DFT results

r2SCAN predicts that RhTi3Te6 in R-3 has a CIELAB lightness of 71, a CIELAB red-green coordinate a* of 3, a b* of 2 and a CIELAB chroma of 3.
r2SCAN gives SrNiZn2 in R-3m a CIELAB lightness of 81, a CIELAB red-green coordinate a* of -2, a b* of 0.00 and a CIELAB chroma of 2.
r2SCAN predicts that tetragonal Ir3W2Nb in P4/mmm, #123 has a CIELAB lightness of 81, a CIELAB red-green coordinate a* of -2, a b* of 0.00 and a CIELAB chroma of 2.
r2SCAN gives orthorhombic AlZn2SrGe in Imm2, #44 a CIELAB lightness of 77, a CIELAB red-green coordinate a* of -2, a b* of -7 and a CIELAB chroma of 7.
r2SCAN gives tetragonal Ga4PtRh3Sr2 in P-4m2, #115 a CIELAB lightness of 81, a CIELAB red-green coordinate a* of 3, a b* of 5 and a CIELAB chroma of 6.
r2SCAN+rVV10 gives NiTh5Se4 in I4/m a CIELAB lightness of 72, a CIELAB red-green coordinate a* of 7, a b* of 21 and a CIELAB chroma of 22.
r2SCAN predicts that VNi4Ga in C2/m has a CIELAB lightness of 85, a CIELAB red-green coordinate a* of -3, a b* of 2 and a CIELAB chroma of 3.
r2SCAN gives tetragonal ordered Y3In0.5Al0.5 in P4/mmm, #123 a CIELAB lightness of 79, a CIELAB red-green coordinate a* of 3, a b* of 12 and a CIELAB chroma of 13.
r2SCAN gives tetragonal Zn4Rh5Hf in P4/mmm, #123 a CIELAB lightness of 76, a CIELAB red-green coordinate a* of -1, a b* of 3 and a CIELAB chroma of 3.
r2SCAN gives BaZnAl3 in I4mm a CIELAB lightness of 80, a CIELAB red-green coordinate a* of 1, a b* of -2 and a CIELAB chroma of 2.
r2SCAN predicts that trigonal Ga6Ta10N in P-31m, #162 has a CIELAB lightness of 79, a CIELAB red-green coordinate a* of -2, a b* of 3 and a CIELAB chroma of 4.
r2SCAN predicts that CaCuAl3 in I4mm has a CIELAB lightness of 80, a CIELAB red-green coordinate a* of 1, a b* of 1 and a CIELAB chroma of 1.
r2SCAN predicts that NaTl-type ZnLi has a CIELAB lightness of 96, a CIELAB red-green coordinate a* of -3, a b* of 11 and a CIELAB chroma of 11.
r2SCAN predicts that rhombohedral GaCo2Sr in R-3m, #166 has a CIELAB lightness of 74, a CIELAB red-green coordinate a* of 3, a b* of 1 and a CIELAB chroma of 3.
r2SCAN predicts that orthorhombic Rh2Sc3Si3 in Cmcm, #63 has a CIELAB lightness of 73, a CIELAB red-green coordinate a* of 4, a b* of -1 and a CIELAB chroma of 4.
r2SCAN gives Sr2CoPtN in P4/mmm a CIELAB lightness of 74, a CIELAB red-green coordinate a* of 2, a b* of 2 and a CIELAB chroma of 3.
r2SCAN predicts that cubic NiBaAs in P2_13, #198 has a CIELAB lightness of 69, a CIELAB red-green coordinate a* of 4, a b* of 3 and a CIELAB chroma of 5.
r2SCAN predicts that V6FeCo in Pm-3 has a CIELAB lightness of 86, a CIELAB red-green coordinate a* of -1, a b* of 4 and a CIELAB chroma of 4.
r2SCAN gives orthorhombic In2Ag10Sr in Fmmm, #69 a CIELAB lightness of 92, a CIELAB red-green coordinate a* of -1, a b* of 3 and a CIELAB chroma of 3.
r2SCAN gives orthorhombic Y4C2F in Imma, #74 a CIELAB lightness of 61, a CIELAB red-green coordinate a* of 1, a b* of 3 and a CIELAB chroma of 3.
r2SCAN predicts that trigonal In2AuNi in P-3m1, #164 has a CIELAB lightness of 82, a CIELAB red-green coordinate a* of 1, a b* of -1 and a CIELAB chroma of 1.
r2SCAN+rVV10 predicts that orthorhombic TlKAsSe3 in Pmmn, #59 has a CIELAB lightness of 54, a CIELAB red-green coordinate a* of 0.00, a b* of 0.00 and a CIELAB chroma of 0.00.
r2SCAN predicts that trigonal Zr2HfN3 in P-3m1, #164 has a CIELAB lightness of 97, a CIELAB red-green coordinate a* of -2, a b* of 8 and a CIELAB chroma of 8.
r2SCAN gives orthorhombic V2NbS in Cmcm, #63 a CIELAB lightness of 80, a CIELAB red-green coordinate a* of 0.00, a b* of 2 and a CIELAB chroma of 2.